First-principles data

## bare Mo(110), C atom (bonded to H and 2 C, and to Mo of the surface; one of 2 alike) of intact adsorbed CoCp2, coverage 0.89 per nm²
RPBE ΔSCF on r²SCAN+rVV10 geometries results
remark: its lab check passed, but had no case like this; partly dissociated, with a bond stretched by over 18%
C 1s core-level binding energy (CLBE, Fermi-level reference, aligned to one measured peak): 283.71 eV

## bulk diffusion of La in Rh
DFT-PBEsol results
remark: the same calculation in r2SCAN missed its lab check
Q (formation + migration): 3.06 eV

## perovskite-phase BaTiO3 with Y occupying 2 of the Ba sites and Al occupying 2 of the Ti sites in 8 formula units, a single stress-free quasirandom cell with Cm symmetry, pseudocubic lattice constants a ≤ b ≤ c
PBEsol on r²SCAN+rVV10 geometries results
remark: not checked against measurements
⟨Z*aa⟩ of Y: 3.98 e
mean yttrium dynamical effective charge along the b axis: 3.98 e
average Born effective charge of Y along the c axis: 3.93 e
⟨Z*aa⟩ of Ba: 2.82 e
mean barium dynamical effective charge along the b axis: 2.82 e
average Born effective charge of Ba along the c axis: 2.84 e

## RuSi (Pm-3m, #221), potassium diffusion via vacancies, replacing silicon, with a silicon-site vacancy as its partner
RPBE on r²SCAN geometries results
remark: not checked against measurements; may not be converged with the cell's size
impurity–vacancy binding energy (positive if attractive): -0.34 eV

## free-standing (100) slab of tetragonal (P42/nmc) Hf0.5Zr0.5O2 with 8 cation layers, indexing cell 3.6 × 3.6 × 5.2 Å, alternate-plane Hf/Zr order, substitution per face: 1 × (2 Cl for one O) per 37 Å²
r²SCAN+rVV10 results
remark: not checked against measurements; the k-mesh can miss a band edge
EA (bulk band edge, mean of both faces): 4.19 eV

## OH-terminated α-cristobalite SiO2(101) with 4.9 single Si-OH groups per nm², band of the O-H stretch of weakly hydrogen-bonded OH bonded to Si (2 modes per cell) at the reacting site after the step O-H* + SiMe3(NMe2) → O-SiMe3* + HNMe2, computational cell 1.6 nm² in area
r²SCAN+rVV10 results
remark: such values missed their lab check in r2SCAN+rVV10; the product may have lower forms; rough for a hydrogen-bonded group
Morse-estimated fundamental ν01: 3584 cm⁻¹

## Co(0001) surface reaction Co(acac)3* + O* → Co(CH3C(O)CHC(CH2)O)(acac)2* + OH*, acac: acetylacetonate
r²SCAN+rVV10//rev-vdW-DF2 results
remark: this method puts whole depositions too far uphill; its magnetic state may differ from rev-vdW-DF2's
reaction energy at infinite separation of the adsorbed species: -0.32 eV

## a-In–Ga–Zn–O with cation ratio In:Ga:Zn = 1:3:2, O atom (bonded to 1 In, 2 Ga and 1 Zn; 3.26 Å from the defect) at an O vacancy holding one H (charge +1; as H on metal; the missing O was bonded to 2 In, 1 Ga and 1 Zn; nearest metals In at 2.0 Å, Zn at 2.1 Å, In at 2.4 Å, Ga at 3.0 Å and Ga at 3.3 Å)
DFT (r2SCAN) results
remark: not checked against measurements; a learned potential made the glass; without the cell's charged background, about 0.2 eV higher per unit of positive charge; with the core hole its sign may differ
initial-state chemical shift of the O 1s binding energy from its mean in the defect-free film: 0.32 eV
O 1s binding energy shift without final-state effects, relative to the same atom in the absence of the defect: 0.35 eV

## amorphous In-Ga-Zn oxide (In:Ga:Zn = 1:1:2), O atom (bonded to 1 Ga and 3 Zn at 1.91 to 2.07 Å), defect-free, quenched sample 8
HSE06 on r²SCAN geometries results
remark: such values missed their lab check; a learned potential made the glass; the sign means little, as η is near 1
¹⁷O quadrupole coupling C_Q (eQV_zz/h): -3.38 MHz

## pristine TiN (100) facet, Cl atom (in Cl2Ti; bonded to Ti, and to Ti of the surface; one of 2 alike) of the adsorbed product of the step TiCl3* → TiCl2* + Cl* (earlier: TiCl4 dissociates at its bond to Cl), surface concentration Γ = 0.86 nm⁻²
RPBE ΔSCF on r²SCAN+rVV10 geometries results
remark: its lab check passed, but had no case like this; the product may have lower forms
Cl 2p3/2 core-level binding energy (CLBE, Fermi-level reference, aligned to one measured peak): 199.37 eV

## isolated Nb adatom on single-layer WS2
r²SCAN+rVV10 results
remark: this method missed its lab check on metal adatoms; one such structure, met by chance
adsorption energy of the atom from vacuum, after it has incorporated into or reconstructed the surface: -3.675 eV

## bare Cu(111), N atom (bonded to 2 C and Zr; N-C 1.44 to 1.45 Å, N-Zr 2.05 Å) of intact adsorbed Zr(NMe2)4, coverage 0.67 per nm²
PBEsol ΔSCF on r²SCAN+rVV10 geometries results
remark: not checked against measurements
N 1s XPS chemical shift vs. N bonded to 2 C and Zr in gas-phase Zr[N(CH3)2]4 (adsorbate-free surface work function added): -0.04 eV